Simulation summary

RPBE//rev-vdW-DF2 run on SiCl_ads → Cl_ads + Si_ads on the (0001) surface of ruthenium (remark: not checked against measurements) finished: reaction energy at infinite separation of the adsorbed species = 0.06 eV
optB88-vdW//rev-vdW-DF2 run on the reaction cyclo[C(CHC)CHCHCHCHCH]* + O* → cyclo[C(CC)CHCHCHCHCH]* + OH* on Mo(111) (remark: not checked against measurements) finished: reaction energy at infinite separation of the adsorbed species = 0.55 eV
r²SCAN+rVV10//rev-vdW-DF2 run on the reaction CNH2* → CNH* + H* on Si-terminated tetragonal MoSi2(112) (remark: not checked against measurements) finished: reaction energy at infinite separation of the adsorbed species = -0.21 eV
optB88-vdW//rev-vdW-DF2 run on the reaction SiN(C(CH3)(NCH3))(CH3)* → Me-amd* + Si* on Ru/Si-terminated CsCl-type RuSi(110), Me-amd: N,N'-dimethylacetamidinate (remark: not checked against measurements) finished: reaction energy at infinite separation of the adsorbed species = 0.22 eV
rev-vdW-DF2 run on the reaction Ti(NH3)Cl3* → Ti(NH3)Cl2* + Cl* on N/Ti-terminated TiN(100) (remark: this method puts whole depositions too far uphill) finished: reaction energy at infinite separation of the adsorbed species = 0.80 eV
optB88-vdW//rev-vdW-DF2 run on HF(ads) → F(ads) + H(ads) on Ir(211) with 14.6 F atoms per nm² preadsorbed, simulation cell of 1.09 nm² in the surface plane (remark: not checked against measurements; an adsorbed state may be short-lived; the layer rearranges into a higher form than its reference, and a lower one may exist; the layer has a lower arrangement that the search missed) finished: reaction energy at infinite separation of the adsorbed species = 1.14 eV
ωB97M-V//r²SCAN+rVV10 run on amorphous Si₃N₄ with 4.3×10¹⁴ cm⁻² NH₂ and 4.3×10¹⁴ cm⁻² NH, reaction N-H* + MoO2(acac)2 → N-MoO2(acac)* + Hacac (MoO2(acac)2 = bis(acetylacetonato)dioxomolybdenum) at a full inhibitor layer of acetic acid (bound by AcOH + NH2* → C2H3O2* + NH3; 4.3 per nm²), lateral cell area: 1.16 nm² (remark: not checked against measurements; its edge-sharing tetrahedra may be unusually reactive; one patch of a glass that a learned potential made; the slab has a lower form) finished: adsorbed-product state energy with respect to the isolated reactants = -0.06 eV, overall reaction energy, separated reactants to separated products = -0.03 eV
rev-vdW-DF2//r²SCAN+rVV10 run on a-SiO₂ surface, OH coverage 4.1 nm⁻², reaction O-H* + SiH2(NEt2)2 → O-SiH2(NEt2)* + HNEt2 (first ligand exchange), 1.45 nm² slab cell (remark: not checked against measurements; one patch of a glass that a learned potential made; the by-product is still bonded) finished: reaction energy excluding product desorption (separated reactants to adsorbed products) = -1.05 eV, energy of desorption of the gaseous product = -0.05 eV